Formula; Case; Theory; Remark; Result
bilayer of α-In2Se3-type In2S3 (fourfold side down) on α-In2Se3-type In2S3 (fourfold side up) in AcBbA CbBaC stacking; anion positions in capital letters, lowest atomic plane first; HSE06-D3(BJ) on r2SCAN+rVV10 geometries; "not checked against measurements; a layer's own planes slip at some shifts, so it may keep its form only by symmetry; sensitive to the layer spacing, which this method didn't relax"; energy relative to AcBbA BaAcB stacking -0.90 meV per unit cell
bilayer of α-In2Se3-type Ga2Se3 (fourfold side down) on α-In2Se3-type Ga2Se3 (fourfold side up) in AcBbA AcCbA stacking; anion positions in capital letters, lowest atomic plane first; HSE06-D3(BJ) on r2SCAN+rVV10 geometries; "not checked against measurements; sensitive to the layer spacing, which this method didn't relax"; energy relative to AcBbA BaAcB stacking 111.27 meV per unit cell
a bilayer of α-In2Se3-type Ga2S3 (fourfold side down) on α-In2Se3-type Ga2S3 (fourfold side up) in AcBbA CbBaC stacking; sites lettered from the bottom, anions in capitals; r2SCAN+rVV10; not checked against measurements; "energy relative to AcBbA BaAcB stacking 1.72 meV per unit cell; interlayer separation measured between the facing planes of atoms 3.177 Å; interlayer shear mode of rigid layers 15.6 cm^-1; rigid-layer breathing mode frequency 27.5 cm^-1"